First-principles data

crystal, system, theory, remark, quadrupole coupling C_Q of ⁶⁷Zn [MHz]
amorphous InGaZnO4 with a low mass density of 5.53 g cm⁻³, "Zn atom (bonded to 4 O; 2.43 Å from the defect) at interstitial H (charge -1; as a hydroxyl; nearest metals Ga at 2.2 Å, Zn at 2.4 Å, In at 2.7 Å, Ga at 2.8 Å and Zn at 2.9 Å)", LAK on r2SCAN geometries, "such values missed their lab check; a learned potential made the glass; metals trap two of the electrons, and in HSE06 such forms are almost never as stable as charge +1; includes a lasting rearrangement of the glass", 36.7